Task: estimate the HSE06 result for a calcium–vacancy defect pair (Ca(Ga)–Vac(N)) in wurtzite GaN (charge +1, spin 1/2, about Cs symmetry, nucleus: Ga with 3 N at 1.88 to 1.90 Å, with the most spin, mean of 2 alike) (remark: the isotropic part lacks core polarization).
Answer: isotropic ⁶⁹Ga hyperfine coupling a 107 MHz and axial ⁶⁹Ga hyperfine coupling b (A∥ = a + 2b) 34.9 MHz